Compound	Symmetry	System	Method	Remark	Result
β-PbF2 (111) facet	-	reaction Pb(CH3)2* → Pb vacancy + Pb(CH3)2(g) at a top Pb atom (originally bonded to 7 F), 1.35 nm² slab cell	r2SCAN+rVV10	not checked against measurements; may include a rearrangement of the surface; the vacancy's form may be peculiar to r2SCAN+rVV10	energy required for desorption of the etch product 0.97 eV
tetragonal HfSiO4	I41/amd	(F_O–Ti_Hf) defect complex, charge -1, spin 1, about Cs symmetry, nucleus: Hf with 8 O at 2.10 to 2.31 Å, 3.55 Å from the atom with the most spin	DD-PBE0 on HSE06 geometries	hardly checked against measurements for such a metal; the isotropic part lacks core polarization	isotropic hyperfine coupling constant of ¹⁷⁷Hf 6.14 MHz; ¹⁷⁷Hf anisotropic hyperfine parameter b (A∥ = a + 2b) -0.15 MHz
Si2H6* scission to SiH3SiH2* + H* over Ni-terminated δ-phase Ni2Si (100) (lattice axes b < a < c) carrying 2.9 preadsorbed PF3 per nm²	-	slab cell with a surface area of 1.05 nm²	harmonic transition-state theory on optB88-vdW//rev-vdW-DF2	the same calculation in rev-vdW-DF2 missed its lab check on clean surfaces' barriers; the layer rearranges into a higher form than its reference, and a lower one may exist	log10 of the backward rate constant in site⁻¹ s⁻¹ at 300 °C and unit coverages 11.5; log10 of the reactive sticking probability at 300 °C, assuming no blocking by the layer 0.0
InGaZnO4 (amorphous)	-	O atom (neighbours Ga at 1.85 Å (which has 4 O), Zn at 1.91 Å (4 O), In at 2.16 Å (5 O); 1.68 Å from the defect) at an O vacancy (charge +2; the missing O was bonded to 1 In, 1 Ga and 2 Zn; nearest metals Zn at 1.9 Å, Ga at 2.0 Å, Zn at 2.4 Å, In at 2.5 Å and Ga at 3.2 Å)	LAK on r2SCAN geometries	such values missed their lab check; a learned potential made the glass	nuclear quadrupole coupling constant C_Q of ¹⁷O 3.88 MHz; η_Q 0.78
the aqueous cleavage of the Si-O bond of Si(OSiH3)3-OH (a cluster model of SiO2) by H3PO4 with H3O⁺	-	3 further explicit waters, etchant at 1 mol/L, its parts already together, associative path	ωB97M-V/C-PCM//B3LYP-D4	this method missed its lab check; the change with temperature is unreliable	log10 of the Eyring rate constant per bond (s⁻¹) at 80 °C and 1 M preassociated etchant -0.4; log10 of the Eyring rate constant per bond (s⁻¹) at 160 °C and 1 M preassociated etchant 0.0
β-Ga2O3	C2/m	(Be_Ga–V_O) defect complex, 4 O around the Ga site (mean 1.84 Å) and 3 Ga around the O site (mean 1.91 Å), M = 1 μ_B for charge 0, 0 μ_B for charge -1, charge -1 in its metastable form	HISS	one charge is never the lowest (negative U); this method missed its lab check	(0/−) level relative to the valence band maximum 4.46 eV; (0/−) level's depth below the conduction band minimum 0.93 eV
amorphous ternary oxide containing indium and gallium in a mole ratio of 1 to 5	-	O atom (bonded to 3 Ga; 2.94 Å from the defect) at an O vacancy holding one H (charge +1; as H on metal; the missing O was bonded to 4 Ga; nearest metals Ga at 1.9 Å, Ga at 2.2 Å, Ga at 2.3 Å, Ga at 2.5 Å and Ga at 3.3 Å)	DFT (r2SCAN)	such values missed their lab check; a learned potential made the glass	nuclear quadrupole coupling constant C_Q of ¹⁷O 4.80 MHz; η_Q 0.40
the reaction RhCl(CO)2* → Rh(CO)2* + Cl* on Si-terminated MnP-type RhSi(011) (axes b < a < c) precovered with 7.6 Cl per nm²	-	1.58 nm² cell	harmonic transition-state theory on rev-vdW-DF2	this method missed its lab check on clean surfaces' barriers; the layer rearranges into a higher form than its reference, and a lower one may exist; an adsorbed state may be short-lived; may be too fast, as any rise to the separated fragments isn't counted	lg(k_fwd/s⁻¹) at 200 °C 11.9; lg(k_fwd/s⁻¹) at 300 °C 12.2; lg(k_fwd/s⁻¹) at 400 °C 12.3
shorted metal-ferroelectric-metal structure of Pca2_1 Hf0.5Zr0.5O2(001) with Ta-terminated TaN(111) as top and bottom electrodes	-	8 cation planes thick, ordered alloy, rock-salt TaN strained to fit the film, abrupt single-domain model, polarization counted from cubic fluorite, with 1/2 O removed and 1/2 N added for each outermost cation at its top interface, polarized toward the top interface	TASK on r2SCAN+rVV10 geometries	not checked against measurements; an electrode reconstructed; a band edge is near the Fermi level in r2SCAN+rVV10, so carriers may spill into the film	out-of-plane internal field E_int in the film (positive if parallel to the polarization) -6.0 MV/cm
bare Co(0001)	-	N atom (bonded to 2 C and Si; one of 3 alike) of intact adsorbed SiH(NMe2)3, coverage 1.19 per nm²	r2SCAN on r2SCAN+rVV10 geometries	at best metastable, as a reacted form is lower; the hole is probably overscreened in this small cell	N Bader charge (core-hole state, incl. hole charge) -1.35 e; adsorbate Bader electron gain in the core-hole state (overstates charge transfer) 0.44
beta-Si3N4	-	Tc_Si center, total magnetic moment 1 μB for q = -2 and 0 μB for q = -3, metastable configuration at q = -3	HISS	one charge is never the lowest (negative U); a lower electronic state was found; such values missed their lab check	emission linewidth at 0 K for hole capture by the -3 charge state 0.51 eV
interstitial O near the interface of amorphous Al2O3 on amorphous InGa3Zn2O8	-	0.8 Å into the amorphous InGa3Zn2O8 from interface 1, bonded to 1 O + 1 Zn at charge +1, bonded to 1 Al + 1 Ga + 1 Zn at charge -2	hybrid DFT (HSE06)	one site in one model	net magnetic moment (spin only) in charge state 0 0.00 μB; length of the shortest bond formed by the O atom, with O, in the 0 charge state 1.435 Å; Q(O) from IAO analysis, charge state 0 -0.51 e
cubic Y2O3	-	Cu_Y center, charge -1, spin 1/2, on the Y site with 6 O at a mean 2.28 Å, about C1 symmetry, nucleus: Y with 6 O at 2.24 to 2.32 Å, 3.29 Å from the atom with the most spin	r2SCAN on HSE06 geometries	-	local spin population from Voronoi analysis -0.002 electrons
clean Mo(110)	-	ordered monolayer of the carboxylic acid C7H5F9O2 (R-COOH → RCOO* + ½ H2, R = 1H,1H,2H,2H-perfluorohexyl), 2.86 × 10¹⁴ molecules/cm², 1 per cell	rev-vdW-DF2	this kind of calculation missed its lab check; a carboxylate has bent over, and binds through its carbon too	monolayer thickness (top atom of the uncoated surface to top atom of the molecules, excluding H) 8.3 Å
clean Pt(111)	-	ordered monolayer of the carboxylic acid C7H5F9O2 (R-COOH → RCOO* + ½ H2, R = 1H,1H,2H,2H-perfluorohexyl), 3 × 10¹⁴ molecules/cm², 1 per cell	r2SCAN+rVV10 on rev-vdW-DF2 geometries	not checked against measurements	ΔE_rxn per molecule (vs uncoated surface + gas, negative if favourable) -0.95 eV; φ (uncoated substrate) 5.84 eV
TiC	Fm-3m	interstitial Fe	RPBE on r2SCAN geometries	not checked against measurements	solution energy of Fe relative to bulk Fe 5.60 eV
lone antimony adatom on bare cubic-phase TaN(100) with a distorted structure	-	-	r2SCAN+rVV10	this method missed its lab check on barriers; the program warned about an electronic state; the slab's magnetism may be an artefact; a soft, vacancy-free slab, unlike the real crystal	activation energy for surface diffusion by hopping, second-lowest-barrier direction 0.556 eV
4H-SiC	-	(Si_C–F_i) defect complex, 4H polytype, charge 0, spin 1/2, on the hexagonal site of C, about Cs symmetry, nucleus: Si with 3 C at 1.84 to 1.91 Å, 1 F at 2.07 Å and 1 Si at 2.22 Å, 2.22 Å from the atom with the most spin	PBEsol on HSE06 geometries	this charge is never the stable one; the isotropic part lacks core polarization	isotropic HFCC of ²⁹Si -33.0 MHz; anisotropic ²⁹Si hyperfine constant b (A∥ = a + 2b) -11.4 MHz
monoclinic ZrO2	P21/c	Sc on Zr's site next to Sc on Zr's site, charge -1, spin 1/2, about C1 symmetry, nucleus: O with 2 Sc at 2.15 to 2.19 Å and 1 Zr at 2.24 Å, with the most spin	r2SCAN on HSE06 geometries	this charge is never the stable one; in a test radical the isotropic part was over 25% off the all-electron value	a_iso(¹⁷O) -88.3 MHz; ¹⁷O anisotropic hfi parameter (A∥ − a)/2 -115 MHz
hexagonal NbSi2	P6222	suspended (0001)-oriented film, 2.2 nm in thickness,, thickness of 10 atomic planes	DFT (r2SCAN)	-	electronic density of states at the Fermi energy, N(E_F) 0.515 states/(eV atom)
Cl on O's site in amorphous Ga-Zn oxide (Ga:Zn = 1:2)	-	mean over sites, Fermi level at the conduction band minimum, against ½Cl2 and ½O2	DFT (r2SCAN)	a learned potential made the glass; not checked against measurements; some of its traps are shallow in r2SCAN, and may ionise in a larger cell	formation energy at charge -1 2.70 eV
tetragonal ordered In0.5Al0.5P	P-4m2	Te_P center	DD-RSH-CAM + a hydrogenic model with r2SCAN's band mass	this method missed its lab check	(+/0) level relative to the valence band maximum 2.33 eV; (+/0) level's depth below the conduction band minimum 0.05 eV
amorphous phase of Ta3N5	-	reaction Ta-N + HBr → Ta-Br + H-N of one molecule with one Ta-N bond, one bond selected for low E_TS, r = 2 Å, CN(attacked Ta) = 5 N, CN(leaving N) = 3 Ta, θ(Ta–N–Ta) = 113° and 137° relative to the bond	PBE0-D3(BJ) on r2SCAN+rVV10 geometries	the same calculation in r2SCAN+rVV10 missed its lab check on reaction energies; a learned potential made the glass; other bonds change too; the search is unsure in glasses with a metal; the molecule splits at another bond first; the attacked bond doesn't fully break	energy of reaction from the separated gas molecule and glass, negative when energetically favored -0.14 eV
amorphous In-Zn oxide (In:Zn = 1:3)	-	Zn atom (bonded to 5 O at 2.02 to 2.10 Å), defect-free, quenched sample 7	HSE06 on r2SCAN geometries	such values missed their lab check; a learned potential made the glass	electric quadrupole interaction constant C_Q(⁶⁷Zn) 17.3 MHz